DFT results

1. KGaH2 [Cmcm, orthorhombic], neutral H vacancy defect, H-rich: r²SCAN formation energy before relaxation 1.03 eV, ΔM_net 1 μB